Simulation summary

the aqueous equilibrium [TaF3(OH)2(H2O)] ⇌ [TaOF3(OH)(H2O)]⁻ + H⁺ | r²SCAN-D4/SMD//B3LYP-D4 with no outer waters and a literature proton hydration energy (remark: the same calculation in ωB97M-V/SMD missed its lab check; the method's mean absolute error on like measurements is 4.0 log units) | pKa at 25 °C: -0.3
the aqueous equilibrium [CrF2(H2O)4]⁺ ⇌ [CrF2(OH)(H2O)3] + H⁺ | ωB97M-V/C-PCM//B3LYP-D4 with no outer waters and a literature proton hydration energy (remark: the same calculation in ωB97M-V/SMD missed its lab check) | pKa at 25 °C: 2.0
acid dissociation [NbO(OH)₃(H₂O)₂] ⇌ [NbO(OH)₄(H₂O)]⁻ + H⁺ in water | ωB97M-V/C-PCM//B3LYP-D4 with no outer waters and a literature proton hydration energy (remark: the same calculation in ωB97M-V/SMD missed its lab check) | pKa at 25 °C: 6.7
proton dissociation step [Ru(C₃H₄N₂)(H₂O)₅]^3+ <=> [Ru(C₃H₄N₂)(OH)(H₂O)₄]^2+ + H^+ in water, ligand, in any protonation state: pyrazole | ωB97M-V/SMD//B3LYP-D4 with no outer waters and a literature proton hydration energy (remark: this method missed its lab check; the method's mean absolute error on like measurements is 4.1 log units) | pKa at 25 °C: -6.0 | standard Gibbs energy of reaction at 25 °C: -34.5 kJ/mol